First-principles data

r2SCAN with half a core hole run on amorphous InGaZnO4, O atom (neighbours Ga at 1.85 Å (which has 4 O), Zn at 1.91 Å (4 O), In at 2.16 Å (5 O); 1.68 Å from the defect) at an O vacancy (charge +2; the missing O was bonded to 1 In, 1 Ga and 2 Zn; nearest metals Zn at 1.9 Å, Ga at 2.0 Å, Zn at 2.4 Å, In at 2.5 Å and Ga at 3.2 Å), 1 eV broadening, energy scale calibrated to ZnO's measured peak (remark: not checked against measurements; a learned potential made the glass) finished: O K-edge XANES peak height (absolute cross section, peak 1 of 4) = 1.36 Mb, cross section at the 2nd of 4 maxima in the O K-edge NEXAFS = 0.82 Mb, O K-edge absorption cross section at the 3rd of 4 peaks = 0.63 Mb, O K-edge absorption cross section at the 4th of 4 peaks = 0.58 Mb
r2SCAN with a full core hole run on amorphous Ga-Zn oxide (Ga:Zn = 1:1), O atom (neighbours Ga at 1.88 Å (which has 4 O), Zn at 2.01 Å (4 O), Zn at 2.04 Å (4 O), Zn at 2.07 Å (4 O); 3.14 Å from the defect) at an O vacancy (charge +2; the missing O was bonded to 2 Ga and 1 Zn; nearest metals Ga at 3.0 Å, Zn at 3.0 Å, Ga at 3.0 Å, Ga at 3.0 Å and Ga at 3.7 Å), 1 eV broadening, energy scale calibrated to ZnO's measured peak (remark: not checked against measurements; a learned potential made the glass; includes a lasting rearrangement of the glass) finished: O K-edge XANES peak height (absolute cross section, peak 1 of 3) = 1.24 Mb, cross section at the 2nd of 3 maxima in the O K-edge NEXAFS = 0.40 Mb, O K-edge absorption cross section at the 3rd of 3 peaks = 0.39 Mb